Simulation summary

ferroelectric sodium nitrite
functional: r2SCANh
theoretical bandgap: 3.93 eV
measured: optical gap 3.14 eV (single crystal, 298 K, approximate, optical absorption edge)